Calculated properties

Calculations on NiAs-type nickel antimonide with DFT (r2SCAN) yield a width of the hyperbolic region of 0.00 eV and a mean imaginary part of the interband dielectric function from 800 to 2500 nm of 28.
With DFT (r2SCAN), we obtain for tetragonal Ta2Pd9Al (P4/mmm) a shear modulus of elasticity of 83.0 GPa, an elastic modulus (E) of 220 GPa, a Poisson ratio of 0.32, a mass density of 12.4 g/cm³, a modulus of hydrostatic compression of 208 GPa and a universal anisotropy index A^U of 0.39.
Calculations on rhombohedral TeSe2 (R-3m) with r2SCAN+rVV10 yield a shear modulus of elasticity of 14.9 GPa, an elastic modulus (E) of 38.2 GPa, a Poisson ratio of 0.29, a mass density of 5.64 g/cm³, a modulus of hydrostatic compression of 26.6 GPa and a universal anisotropy index A^U of 3.0.
Calculations on Zn4Ga (C2/m) with DFT (r2SCAN) yield a 44 component of the elastic stiffness tensor in Voigt notation of 12.7 GPa, a 55 component of the elastic stiffness tensor in Voigt notation of 47.3 GPa, a 66 component of the elastic stiffness tensor in Voigt notation of 38.1 GPa, a 15 component of the elastic stiffness tensor in Voigt notation of -29.5 GPa, a 25 component of the elastic stiffness tensor in Voigt notation of 7.5 GPa and a 35 component of the elastic stiffness tensor in Voigt notation of -32.2 GPa.
With r2SCAN+U+rVV10 shifted to the HSE06 gap, we obtain for cubic Cs2InVBr6 (Fm-3m) an α_direct at λ = 589 nm of 0.078 per μm and an ideal PCE at 0.5 μm absorber thickness (direct transitions only) of 11.5 %.
Calculations on tetragonal Hf4ZnGa11 (P4mm) with DFT (r2SCAN) yield a mean imaginary part of the interband dielectric function from 800 to 2500 nm of 29.
Calculations on tetragonal Ba2AgAu3Sn4 (P-4m2) with DFT (r2SCAN) yield a ħω_p of 4.74 eV, a Fermi velocity vF (rms) of 7.60 ×10⁵ m/s, a ρ0λ product of 17.1 ×10⁻¹⁶ Ω m², a lowest free-carrier plasma energy of 3.69 eV, a highest plasma frequency ωp in any direction of 5.18 eV and a ρ × λ (best axis) of 14.1 ×10⁻¹⁶ Ω m².
Calculations on Rb2ZnTe2 (Ibam) with r2SCAN+rVV10 yield a Zn NQCC (absolute value) of 1.99 MHz, a highest zero-field quadrupole resonance frequency of the Zn nuclei of 0.554 MHz, a principal component of the electric field gradient at the tellurium site of -21.9 ×10²¹ V/m² and an asymmetry parameter of the electric field gradient at Te of 0.18.
Calculations on tetragonal Cd4OF6 (P4_2/nmc) with DFT (r2SCAN) yield a me* in the ab plane of 0.37 m_e and a conduction-band effective mass along c of 0.39 m_e.
With DFT (r2SCAN), we obtain for Pd2GeSb (P21/c) a Pd 4d PDOS at EF (states/eV/Pd atom) of 0.22, a Ge 4s PDOS at EF (states/eV/Ge atom) of 0.079, a Ge 4p PDOS at EF (states/eV/Ge atom) of 0.36, a Sb 5s PDOS at EF (states/eV/Sb atom) of 0.081 and a Sb 5p PDOS at EF (states/eV/Sb atom) of 0.42.
Calculations on orthorhombic AgScSe2 (P2_12_12_1) with hybrid DFT (HSE06) yield a calculated band gap of 1.67 eV.
With DFT (r2SCAN), we obtain for hexagonal CaWB4 (P6/mmm) a mean atomic volume of 10.0 Å³ per atom.